Crystal & Space group & Case & Method & Remark & Result \\
\hline
gallium(III) arsenide & - & pair made of an arsenic-site vacancy and hydrogen in an interstitial position, charge +1, spin 1/2, about Cs symmetry, nucleus: Ga with 1 H at 1.60 Å and 3 As at 2.45 to 2.46 Å, 3.94 Å from the atom with the most spin & PBEsol on HSE06 geometries & this charge is never the stable one; the isotropic part lacks core polarization & isotropic hyperfine parameter a(⁶⁹Ga) 421 MHz; Ga-69 dipolar hyperfine constant A_dip (A∥ = A_iso + 2A_dip) 10.9 MHz \\
an O vacancy near the interface of orthorhombic Hf0.5Zr0.5O2(100) on amorphous SiO2 & - & 3.3 Å into the amorphous SiO2 from interface 2, at a site bonded to 2 Si & HISS & one site in one model; a metastable level in HSE06; the same calculation in HSE06 missed its lab check & CTL (+2/+1) relative to the o-Hf0.5Zr0.5O2 VBM 2.84 eV; CTL (+1/0) relative to the o-Hf0.5Zr0.5O2 VBM 1.40 eV \\
copper & Fm-3m, #225 & substitutional chromium & r2SCAN meta-GGA & - & relaxation volume in a 216-site supercell 4.0 Å3; shortest defect–Cu distance 2.57 Å; Bader charge of the Cr defect atom 0.75 e; on-site magnetic moment of the Cr point defect, component along the net moment of the supercell 3.39 Bohr magnetons \\
elemental silver & Fm-3m, #225 & free-standing wire, 0.87 nm across and running along [100],, longitudinal transport at 300 K, 14 atoms per period & r2SCAN meta-GGA & not checked against measurements & ballistic conductance 6.95 G₀; specific ballistic conductance Gb/A 0.913 ×10¹⁵ S/m²; ballistic conductance per area normalized to the bulk value 1.07; relative conductivity σ/σ_bulk (constant-τ approximation, same τ for both) 0.780 \\
antimony(III) telluride & R-3m, #166 & mode I cleavage on (0001), tetradymite structure, cut between atomic planes 2.98 Å apart, with Te outermost on both sides & r2SCAN+rVV10 & on a k-mesh that may miss the band edges & calculated band gap at large rigid separation 0.58 eV \\
bare Si(100), with buckled dimers (p(2×2)) & - & one impact of a neutral 25 eV Cl atom, incident along the normal, aimed at a point 0.1 Å from the highest Si atom, on a line that passes 0.10 Å from Si at the top and 1.82 Å from Si 1.4 Å below the top, slab at 0 K, depths below the host's highest atom, negative above it & r2SCAN molecular dynamics & one trajectory, not a mean & projectile nearest-neighbour distance after 0.8 fs 3.77 Å; projectile nearest-neighbour distance after 6.1 fs 3.14 Å; projectile nearest-neighbour distance after 11.3 fs 2.50 Å; projectile nearest-neighbour distance after 16.4 fs 1.86 Å; projectile nearest-neighbour distance after 22.2 fs 1.39 Å; projectile nearest-neighbour distance after 23.3 fs 1.42 Å \\
intermediate in the gas-phase formation of RhH(SiH3)Cl3 from RhCl3 and SiH4 via oxidative addition & - & singlet spin state, old bonds retained alongside the new & PBE0-D3(BJ)//ωB97X-D3(BJ) & not checked against measurements; a ground state's spin is unsure & enthalpy change from the free reactants at 298 K -73.5 kJ/mol \\
pristine (0001) facet of α-phase Al2O3 & - & Ti atom (bonded to 4 O, and to 3 O of the surface) of intact adsorbed Ti(OiPr)4, adsorbate coverage of 0.73 per nm² & HSE06 ΔSCF on r2SCAN+rVV10 geometries & its lab check passed, but had no case like this; its calibration, in a metal, may not carry over; less sure, as electrons probably drifted into a level that the hole pulls down; less sure for a transition metal in a compound & BE(Ti 2p3/2) relative to E_vac of the surface prior to adsorption (single-line experimental calibration) 463.79 eV \\
2H-tungsten disulphide & - & titanium in an interstitial position, dopant-favourable growth limit, μ_Ti − μ_Ti(elemental) = -2.13 eV & r2SCAN+rVV10 with HSE06 band edges & a lower state may be missing; not checked against measurements & defect formation energy ΔHD,q (q = +3, EF = EV) 2.26 eV; defect formation energy ΔHD,q (q = +2, EF = EV) 1.94 eV; defect formation energy ΔHD,q (q = +1, EF = EV) 2.83 eV; defect formation energy ΔHD,q (q = 0, EF = EV) 4.39 eV; defect formation enthalpy with the Fermi energy at midgap 3.52 eV \\
molybdenum phosphide & P-6m2, #187 & freestanding 2.39-nm-thick (0001)-oriented thin film, atomic layers: 15, termination: Mo on both faces & PBEsol on rescaled r2SCAN geometries & this method missed its lab check on elements' work functions & WF 4.17 eV \\
Y/Ta co-substituted HfO2 (monoclinic, P21/c) with cation fractions of 6.25% and 6.25%, respectively & - & epitaxially strained to the (001) plane of the polar phase at 0% biaxial strain, in its own lowest-energy orientation, single Hf28Y2Ta2O64 SQS & r2SCAN+rVV10 & not checked against measurements & direction-averaged clamped-strain static permittivity 17.9; static permittivity normal to the film at fixed strain, with its long axis along the film's normal and its twofold axis in the film's plane 14.9; orientationally averaged ε∞ 4.64; smallest principal component of the clamped static dielectric tensor 14.5; ε2^S (static, ε1^S ≤ ε2^S ≤ ε3^S, principal values) 19.2; highest principal static relative permittivity at constant strain 19.9 \\
amorphous Si3N4 with surface densities of 4.3 NH2 and 4.3 NH per nm² & - & reaction [C6H5S]* + MoO2Cl2 → Cl* + [C6H5S]MoO2Cl at a full inhibitor layer of benzenethiol (bound by PhSH + NH2* → C6H5S* + NH3; 3.4 per nm²), less one molecule per cell,, supercell area of 1.16 nm² & optB88-vdW//r2SCAN+rVV10 & not checked against measurements; its edge-sharing tetrahedra may be unusually reactive; one patch of a glass that a learned potential made; the slab has a lower form & saddle-point energy relative to the isolated reactants 0.96 eV; activation barrier from the adsorbed state 2.03 eV; energy of the adsorbed products relative to the separated reactants -0.79 eV; ΔE_rxn (separated reactants → separated products) 0.23 eV \\
the reaction CHCN* → CH* + CN* on Mo(110) & - & - & harmonic transition-state theory on optB88-vdW//rev-vdW-DF2 & the same calculation in rev-vdW-DF2 missed its lab check on barriers & log10(kf/s⁻¹) at 200 °C 9.0; log10(kf/s⁻¹) at 300 °C 9.8; log10(kf/s⁻¹) at 400 °C 10.3; log10 of the backward rate constant in site⁻¹ s⁻¹ at 300 °C and unit coverages 0.7 \\
tetragonal (P42/nmc) ZrO2 with Ni on 9.38% of the cation sites and compensating vacancies on 4.69% of the O sites & - & stress-free, one quasi-random Zr29Ni3O61 cell & r2SCAN+rVV10 & - & calculated density 5.963 g/cc; effective phonon frequency of the polar modes 250 cm⁻¹ \\
a-In–Ga–Zn–O with cation ratio In:Ga:Zn = 4:1:1 & - & In atom (neighbours O at 2.12, 2.15, 2.15 and 2.26 Å; H at 1.79 Å; nearest metal Ga at 3.08 Å; 1.79 Å from the defect) at an O vacancy holding one H (charge +1; as H on metal; the missing O was bonded to 4 In; nearest metals In at 2.0 Å, In at 2.3 Å, In at 2.6 Å, In at 2.6 Å and In at 3.5 Å) & r2SCAN meta-GGA & such values missed their lab check, which had only other elements; a learned potential made the glass & ¹¹⁵In C_Q 388 MHz; electric field gradient asymmetry parameter 0.67 \\
gadolinium-doped wurtzite GaN (33.3% of cation sites) & - & (0001) film, equibiaxial strain -1%, one SQS realization, cell contents Ga32Gd16N48 & HSE06 on r2SCAN+rVV10 geometries & this method missed its lab check; 4f levels left out & calculated Eg (counting any defect levels) 2.93 eV \\
the aqueous equilibrium [Ru(H2O)6]³⁺ + C6H5O3⁻ ⇌ [Ru(C6H5O3)(H2O)4]²⁺ + 2 H2O & - & ligand, in any protonation state: maltolate & r2SCAN-D4/SMD//B3LYP-D4 with no outer waters & the same calculation in ωB97M-V/SMD missed its lab check; the method's mean absolute error on like measurements is 8.8 log units & log K for binding at 25 °C 32.2 \\
4H-silicon carbide & - & pair made of chlorine at the carbon position and hydrogen in an interstitial position, 4H polytype, charge +1, spin 1/2, on the quasi-cubic site of C, about C1 symmetry, nucleus: Si with 4 C at 1.87 to 1.90 Å, 3.31 Å from the atom with the most spin & r2SCAN on HSE06 geometries & - & Voronoi atomic spin population ρ 0.019 electrons \\
lone W adatom on an Ga-doped W(110) surface (1/4 of top-layer sites substituted) & - & - & r2SCAN+rVV10 & the added element's arrangement is assumed & shortest distance to an W atom at the transition state of the lowest-barrier hop 2.32 Å; height h at the TS of the most favorable hop, above the top atom of the clean surface 1.39 Å; net Bader charge at the saddle point of the lowest-energy hopping path -0.09 e; magnitude of the Hirshfeld atomic spin population N↑ − N↓ of the adatom at the easiest hop's saddle point 0.00 Bohr magnetons \\
SiF2N(CH3)2* dissociation into N(CH3)2* and SiF2* on the Co/Si-terminated CoSi(100) surface & - & - & RPBE//rev-vdW-DF2 & - & intrinsic activation energy of the surface step, from the adsorbed reactant 0.83 eV \\
Si-Si bond oxidation by H2O2 in water (silicon cluster model Si(SiH3)2(OH)-SiH3) & - & 2 extra explicit H2O, [etchant] = 1 M, multistep oxidation pathway & DLPNO-CCSD(T)/CBS//B3LYP-D4 plus ωB97M-V/SMD solvation & this method missed its lab check & maximum Gibbs energy rise from the reactants or any minimum to a later transition state at 25 °C 113.0 kJ/mol; log10 of the per-bond transition state theory rate in s⁻¹ at 25 °C in 1 M etchant -7.0 \\
gaseous [(CuBr)2]⁻ & - & doublet, rearranged, anion of: copper monobromide dimer & ωB97X-D3(BJ) & - & lowest Cu Hirshfeld atomic charge -0.22 e; most positive copper Hirshfeld atomic charge 0.12 e; lowest Br Hirshfeld atomic charge -0.52 e; most positive bromine Hirshfeld atomic charge -0.38 e; minimum stockholder (Hirshfeld) spin population at an individual Cu atom 0.07; highest Hirshfeld atomic spin density on any Cu atom 0.83 \\
nickel monosilicide & Pnma, #62 & freestanding 0.56-nm-thick (001)-oriented thin film, 8 atomic layers thick, terminated on each side by Si 0.59 Å above the next Ni plane before relaxation, current in the [100] direction at 300 K & r2SCAN meta-GGA & not checked against measurements; a slightly lower magnetic state may exist & G_ball/W (ΔEF = -0.2 eV) 3.79 G₀/nm; G_ball/W (ΔEF = -0.1 eV) 4.42 G₀/nm; G_ball/W (ΔEF = +0.1 eV) 5.48 G₀/nm; G_ball/W (ΔEF = +0.2 eV) 5.90 G₀/nm \\
H-covered GaN(0001) surface & - & reaction InCH3(g) + H* → InH(CH3)* (insertion in a surface bond) at a surface Ga atom, θ_H = 0.75 ML, cell area 1.05 nm² & r2SCAN+rVV10 & not checked against measurements; other bonds change too & reaction energy with the separated reactants as the zero of energy, to the product -2.21 eV \\